When an O atom (bonded to 1 In, 1 Ga and 1 Zn; 3.76 Å from the defect) at an O vacancy (charge +2; the missing O was bonded to 2 In, 1 Ga and 1 Zn; nearest metals Zn at 2.2 Å, Ga at 2.3 Å, In at 2.5 Å, In at 2.5 Å and Ga at 3.2 Å) in a-InGaZnO (In:Ga:Zn = 4:1:1) is calculated with LAK on r2SCAN geometries (remark: such values missed their lab check; a learned potential made the glass; includes a lasting rearrangement of the glass), the oxygen-17 quadrupolar coupling C_Q is 4.92 MHz.
We ran harmonic transition-state theory on optB88-vdW//rev-vdW-DF2 on the reaction SiH2Cl2* → SiHCl2* + H* on Si-terminated NbSi2(10-12) precovered with 6.5 Br per nm² (1.53 nm² cell) (remark: the same calculation in rev-vdW-DF2 missed its lab check on clean surfaces' barriers; the surface itself rearranges; an adsorbed state may be short-lived; the layer rearranges into a higher form than its reference, and a lower one may exist) and found that its log10 k_fwd (s⁻¹) at 200 °C is -2.1, its log10 k_fwd (s⁻¹) at 300 °C is 0.3 and its log10 k_fwd (s⁻¹) at 400 °C is 1.9.
We ran DFT-r2SCAN on Be and Hf co-doped wurtzite AlN (25% and 25% of cation sites, respectively) (0 GPa, one Al24Be12Hf12N48 quasirandom supercell, spatially uniform +P to −P switching through P6_3/mmc) (remark: not checked against measurements) and found that its barrier height for polarization switching is 148.9 meV per formula unit, its energy of the polarization-reversed state with respect to the starting state, for a fixed dopant arrangement is 10.9 meV per formula unit and its spontaneous polarization P_s (half the switched charge along c) is 106.0 μC cm⁻².
When the recoil ejection of AlF from the surface of clean Al(111) surface after addition of 4.8 F/nm² (single 9.877 eV recoil event, entire AlF fragment knocked perpendicularly away from the surface, initially held by 3 Al–F bonds with its Al atom 1.63 Å lower than the highest atom, lateral cell area 0.83 nm², 0 K) is calculated with r2SCAN molecular dynamics, the Δr_max of the slab atoms as the ejected AlF comes clear is 1.22 Å.
When the etch step (*O)2SiF2 + HCl(g) → (*O)SiClF2 + *OH (HCl breaking the Si-O back bond; once the site has reacted with 1 HF) on α-cristobalite SiO2(101) with 4.9 NH2 per nm² (1.63 nm² cell) is calculated with HSE06-D3(BJ)//r2SCAN+rVV10 (remark: r2SCAN+rVV10 missed its lab check on barriers; a proton is already shared or passed in the adsorbed state; the surface is metastable, as it has a lower form), the intrinsic activation barrier (referenced to the adsorbed reactants) is 1.67 eV and the overall activation barrier ΔE‡ (largest uphill difference between any state and a subsequent one) is 1.67 eV.
When a surface N atom (bonded to 2 Si, and to C of the adsorbate; 0.3 Å below the adsorbate-free surface's top heavy atom) beside reacted hexafluorobutadiene (split into C2F3 (on N and Si), C2F2 (on N and Si) and F (on Si)) on clean β-Si3N4(0001) surface (at a coverage of 0.67/nm²) is calculated with r2SCAN ΔSCF on r2SCAN+rVV10 geometries (remark: its lab check passed, but had no case like this; the surface is metastable, as it has a lower form; other products may be lower), the N 1s core ionization energy (relative to the vacuum level of the surface with no adsorbate, calibrated using one experimental peak) is 404.05 eV, the N 1s core-level shift with respect to the substrate line is 1.41 eV, the N 1s CLS in the initial-state approximation, relative to the substrate peak is 1.05 eV and the final-state (screening) contribution to the N 1s binding energy shift from the substrate line is 0.36 eV.
We ran HSE06 ΔSCF on r2SCAN geometries on the O atom (of those within 4 Å) whose 1s level changes most at an O vacancy (charge 0) in amorphous In-Ga-Zn oxide (In:Ga:Zn = 3:1:1) (remark: not checked against measurements; a learned potential made the glass; some sites may ionize in a larger cell; some sites aren't minima in HSE06; some sites include a lasting rearrangement of the glass) and found that its average O 1s binding energy shift of the 6 O atoms coordinated by 3 In, with respect to the O average in the defect-free film is -0.40 eV, its average O 1s binding energy of the 4 sites bonded to 3 In and 1 Ga minus the average for O in the defect-free film is 0.58 eV and its O 1s ⟨ΔE_b⟩ over the 3 sites with bonds to 1 In, 1 Ga and 2 Zn (zero at the mean O binding energy of the film without defects) is 0.37 eV.
We ran r2SCAN on HSE06 geometries on a pair made of a B-on-C substitution and a Be-on-Si substitution in 4H-carborundum (4H polytype, charge 0, spin 1/2, on the hexagonal site of Si and the quasi-cubic site of C, about Cs symmetry, nucleus: Si with 3 C at 1.87 to 1.90 Å and 1 B at 1.93 Å, 1.93 Å from the atom with the most spin) (remark: this charge is never the stable one; probably depends on the cell's size) and found that its Voronoi spin population of the atom is 0.000 electrons.
When an ordered monolayer of the thiol C6H6S (R-SH → RS* + H*, R = phenyl, H* on a surface anion) on bare rutile TiO2(110) (2.61 molecules per nm², 1 per cell) is calculated with rev-vdW-DF2 (remark: this kind of calculation missed its lab check; sensitive to the slab's thickness; such tilts were far too large), the tail tilt angle θ from the surface normal is 54 °.
When Be diffusion via vacancies in molybdenum monocarbide in P-6m2, #187 (on the C sublattice, in a pair with one C vacancy) is calculated with DFT-r2SCAN (remark: this method missed its lab check), the E_a for diffusion at constant c_v is 2.09 eV.
When a pair made of a substitutional N impurity and a single vacancy in diamond-cubic germanium (lowest-energy configuration for each charge state) is calculated with DFT-HSE06 (remark: the spin is unsure), the (1-/2-) double acceptor level above the valence band is 0.45 eV, the ∂(ε(-1/-2) − E_VBM)/∂P is -3 meV/GPa and the d[E_C − ε(-1/-2)]/dP is 54 meV/GPa.
When the reaction Cl* + H* → HCl(g) (recombinative desorption) at the two atoms of the upper terrace's last dimer (Si-Cl and Ge-H) on otherwise clean, 2×1-reconstructed (001) face of silicon with rebonded steps of type SB (A = 4.73 nm² per surface cell) is calculated with HSE06-D3(BJ)//r2SCAN+rVV10 (remark: r2SCAN+rVV10 missed its lab check on barriers; a bare dimer is flat rather than buckled in some state; a structure isn't fully relaxed; no saddle was found; other bonds change too; the steps were kept buckled, though a level form with spins is lower in some methods), the ΔE‡ is 2.38 eV.
When an intermediate of the gas-phase ligand exchange Ta(CH3O)5 + AlCl3 → Ta(CH3O)4Cl + Al(CH3O)Cl2 (singlet, with both the old and the new bonds) is calculated with PW6B95-D3(BJ)//ωB97X-D3(BJ) (remark: not checked against measurements), the enthalpy relative to the separated reactants at 298 K is -212.6 kJ mol⁻¹.
When a struck O lattice atom in disilicon dinitride oxide (sinoite-type, c < b < a setting, 2-coordinated by Si, 200-atom cell, T = 0 K, PKA aimed ~3° off a bond axis, towards the bonded neighbour, 3° from the closest bond direction, 84° from c, passing 0.1 Å from the Si atom 1.6 Å ahead) is calculated with r2SCAN molecular dynamics (remark: this method missed its lab check in oxides; the pseudopotentials are a few % off in the closest collision; a lower window of damage may have been missed; from the kinematics of one head-on collision with a free atom), the threshold H ion energy for any lasting displacement damage is 220 eV, the threshold He ion energy for any lasting displacement damage is 76.7 eV, the threshold B ion energy for any lasting displacement damage is 51.0 eV, the threshold F ion energy for any lasting displacement damage is 49.5 eV, the threshold Ar ion energy for any lasting displacement damage is 60.1 eV and the threshold As ion energy for any lasting displacement damage is 84.7 eV.
We ran DD-PBE0 on HSE06 geometries on a Cr-on-Ga substitution in zincblende gallium(III) arsenide in F-43m, #216 (charge 0, spin 3/2, about C3v symmetry, nucleus: Cr with 4 As at 2.46 to 2.47 Å, part of the defect and with the most spin) and found that its Voronoi spin population of the atom is 3.386 electrons.
When ZB GaN containing 8.33% chromium (cation basis) (no applied stress, one SQS realization with cell contents Ga44Cr4N48) is calculated with DFT-PBEsol (remark: the same calculation in HSE06 missed its lab check), the calculated band-gap energy (counting any defect levels) is 0.00 eV.
We ran DFT-r2SCAN on an O atom (bonded to 2 Ga and 1 Zn at 1.83 to 2.00 Å) (the lower in coupling of 2 such) in a-Ga-Zn-O (cation ratio Ga:Zn = 5:1) (non-defective cell, melt-quench realization 5) (remark: such values missed their lab check; a learned potential made the glass) and found that its oxygen-17 quadrupolar coupling C_Q is -5.32 MHz and its asymmetry η_Q of the quadrupole coupling tensor is 0.85.
We ran DFT-HSE06 on Ge on Al's site next to Zr on Al's site in wurtzite AlN in P63mc (charge -1, spin 1/2, about Cs symmetry, nucleus: Al with 4 N at 1.87 to 1.90 Å, 3.01 Å from the atom with the most spin, mean of 2 alike) (remark: the isotropic part lacks core polarization) and found that its a_iso(²⁷Al) is 6.85 MHz and its b(²⁷Al) = (A_∥ − A_iso)/2 is 0.90 MHz.
When a pair made of a Ge-on-Al substitution and a Ge-on-Al substitution in alpha-aluminium oxide (charge +1, spin 1/2, about C3 symmetry, nucleus: Ge with 3 O at 1.89 Å, part of the defect and with the most spin) is calculated with DFT-HSE06 (remark: this charge is never the stable one; the isotropic part lacks core polarization), the a_iso(⁷³Ge) is -1560 MHz and the b(⁷³Ge) (hyperfine tensor with A∥ = a + 2b) is -3.91 MHz.
We ran r2SCAN+rVV10 on the reaction Ge-Se + HF → Ge-F + H-Se of one molecule with one Ge-Se bond in non-crystalline GeSe (at one 2.37 Å bond picked as typical, with the attacked Ge bonded to 2 Se and 2 Ge, and the leaving Se to 2 Ge at an angle of 107° to the bond, in the product) (remark: a learned potential made the glass) and found that its Bader charge on the attacked Ge atom is 0.84 e, its net Bader charge on the departing Se is -0.27 e, its net atomic charge of the molecule's F from Bader analysis is -0.76 e and its Bader charge of the transferred hydrogen is -0.06 e.
We ran harmonic transition-state theory on optB88-vdW//rev-vdW-DF2 on the reaction Ta(CH3)3Cl2* → Ta(CH3)3Cl* + Cl* on Al-terminated Al3Ta(110) precovered with 7.2 Cl per nm² (1.4 nm² cell) (remark: the same calculation in rev-vdW-DF2 missed its lab check on clean surfaces' barriers; the surface itself rearranges; the layer rearranges into a lower form than its reference; the layer has a lower arrangement that the search missed; the barrier may be far too high, as the path may not begin at the reactant's lowest pose; counts from the reactant's rearranged layer; may include a further rebuilding of the surface; only an estimate, as no saddle converged; may be too fast, as any rise to the separated fragments isn't counted) and found that its log10 k_fwd (s⁻¹) at 200 °C is -5.4, its log10 k_fwd (s⁻¹) at 300 °C is -2.0 and its log10 k_fwd (s⁻¹) at 400 °C is 0.4.
When an O atom (bonded to 3 Hf at 2.06 to 2.26 Å; 4.0 Å from the defect's centre; 3.0 Å into the amorphous HfO2 from the interface) at a Ge dangling bond (backed by three Ge) with added Cl (charge 0; 0.2 Å into the amorphous HfO2 from the interface) in a stack of HfO2/Ge(001) interface is calculated with r2SCAN ΔSCF on HSE06 geometries (remark: atoms' shifts narrowly missed their lab check; one small model of the interface; includes a wider rearrangement of the stack), the XPS binding-energy shift of O 1s from the same atom's defect-free value is -0.29 eV.
We ran rev-vdW-DF2 on the reaction C2* → 2 C* on Al/Co-terminated CoAl(110) precovered with 14.3 Al per nm² (in-plane cell area 0.91 nm²) (remark: the barrier may be too high, as the path starts above the reactants' lowest state; the surface itself rearranges) and found that its C–C distance at the transition state (breaking bond) is 1.91 Å, its absolute value of the transition-state imaginary frequency, frozen slab is 162 cm-1, its q_Bader(ads) at the TS is -4.59 e and its zero-point vibrational energy correction to the forward reaction barrier is -0.07 eV.
When gaseous LaEt2(OH) (name: diethyl(hydroxo)lanthanum) is calculated with ωB97M-V//ωB97X-D3(BJ), the contribution of lanthanum 6s atomic orbitals to the molecular orbital holding the excess electron in the relaxed anion is 44 %, the contribution of lanthanum 5d atomic orbitals to the molecular orbital holding the excess electron in the relaxed anion is 20 %, the proportion of the additional electron's orbital in the relaxed negative ion not described by the free atoms' occupied shells is 33 % and the r_rms (added-electron orbital, anion at its optimized geometry) is 3.3 Å.
We ran DFT-r2SCAN on indium(III) arsenide in F-43m, #216 (pulled along [100] under a steady isostatic pressure of 8 GPa, otherwise free to deform, stress and strain zeroed after pressurization) (remark: past the first instability in r2SCAN) and found that its smallest indium–arsenic separation at maximum stress between atoms that were neighbours at zero strain is 2.68 Å and its maximum In–As bond length at peak stress (bonds as defined in the unstrained crystal) is 2.68 Å.
When interstitial B in a TiN(001)/a-Al2O3/TiN(001) stack with an excess of 5.2 O per nm² (d = 2.5 Å from the electrode's outermost plane, interface 1, 8.6×10¹³ cm^-2) is calculated with DFT-r2SCAN (remark: one site in one model), the Bader charge transfer from defect to electrode, in electrons gained by the electrode is 1.03, the nearest-neighbour distance of the B atom (B–O) is 1.350 Å and the charge state of the B atom by Bader charge partitioning is 2.43 e.
When the gas-phase dissociative electron attachment e⁻ + Cu(Me-amd)2 → Cu(Me-amd) + Me-amd⁻ (Me-amd: N,N'-dimethylacetamidinato) is calculated with r2SCAN-D4//ωB97X-D3(BJ) (remark: not checked against measurements), the 0 K thermochemical threshold energy is 1.50 eV.
We ran DFT-r2SCAN on an O atom (bonded to 1 Ga and 3 Zn at 1.88 to 2.16 Å) in a-Ga-Zn-O (cation ratio Ga:Zn = 1:5) (non-defective cell, melt-quench realization 5) (remark: such values missed their lab check; a learned potential made the glass) and found that its oxygen-17 quadrupolar coupling C_Q is 4.04 MHz and its asymmetry η_Q of the quadrupole coupling tensor is 0.70.
We ran harmonic transition-state theory on rev-vdW-DF2 on the reaction N2H4* → NH2NH* + H* on Ru(10-15) precovered with 0.6 cymene per nm² (1.69 nm² cell, cymene: p-cymene) (remark: this method missed its lab check on clean surfaces' barriers; the search may have missed a lower arrangement of the layer; any barrier to entering the layer is left out) and found that its log10 of the probability of reaction per impinging gas molecule at 300 °C, provided the layer does not block it is 0.0.
We ran DFT-r2SCAN on Hf diffusion via vacancies in niobium diboride in P6/mmm, #191 (on the Nb sublattice, in a pair with one Nb vacancy) and found that its Bader charge on Hf at the saddle point is 1.64 e, its local magnetic moment on Hf in the transition state is 0 μB, its relaxation volume at the saddle point is 3.7 Å3, its nearest hafnium-boron distance at the transition state is 2.17 Å and its nearest hafnium-niobium distance at the transition state is 2.78 Å.
When a perovskite SrZrO3 supercell of 8 formula units with 2 O replaced by N and another 1 O removed (most favorable arrangement found, cell and ions relaxed, space group P1, pseudo-cubic axes with a ≤ b ≤ c, monodomain fixed-strain response at 0 K) is calculated with DFT (LDA) (remark: the same calculation in r2SCAN+rVV10 missed its lab check; the cell is polar, so this may be a frozen ferroelectric's response), the minimum eigenvalue of the total (electronic + ionic) dielectric tensor is 27.4, the middle principal value of the diagonalised static permittivity tensor is 31.2 and the static dielectric constant ε_s (largest principal component) is 43.7.
When (001)-oriented polar orthorhombic Hf0.5Zr0.5O2 (space group Pca2_1) between short-circuited oxygen-terminated RuO2(100) electrodes (8 cation planes thick, ordered alloy, rutile RuO2 strained to fit the film, abrupt single-domain model, polarization counted from cubic fluorite, with 1/2 N added for each outermost cation at its top interface, polarized away from the top interface, planes counted from the interface that the polarization points away from) is calculated with r2SCAN+rVV10 (remark: not checked against measurements), the N(E_F) in cation plane 1 is 0.035 per eV per cation, the N(E_F) in cation plane 2 is 0.0027 per eV per cation, the N(E_F) in cation plane 3 is 0.00025 per eV per cation, the N(E_F) in cation plane 4 is 1.9e-05 per eV per cation, the N(E_F) in cation plane 5 is 1.5e-05 per eV per cation and the N(E_F) in cation plane 6 is 0.00016 per eV per cation.